DFT results

formula  space group  method  shear modulus [GPa]  Young's modulus [GPa]
tetragonal DyMg₈  I4/mmm  DFT-PBE  20  51
Nb2CrAu2  I4/mmm  DFT-r2SCAN  46  128